HfRhZn2 (space group Pmmn) by r²SCAN -> states at the Fermi level 0.35 per eV per atom
orthorhombic La<sub>3</sub>O<sub>11</sub>TaTi<sub>2</sub> (space group Pmc2<sub>1</sub>, #26) by r²SCAN -> r2SCAN gap without the coupling 3.30 eV
Nb<sub>6</sub>ErCsBr<sub>18</sub> (space group P-31c) by r2SCAN+rVV10 -> electrons per atom (filled shells, Cs 5p) 6.0, band centre from the valence band top (filled shells, Cs 5p) -8.93 eV, electrons per atom (filled shells, Er 5d) 1.7, electrons per atom (filled shells, Nb 4d) 4.0, band centre from the valence band top (filled shells, Nb 4d) -2.96 eV, electrons per atom (filled shells, Br 4p) 5.3
tetragonal AgCa<sub>2</sub>Cu (space group P4/mmm, #123) by r²SCAN -> wavelength (dip in reflectance) 420 nm, reflectance (dip in reflectance) 40 %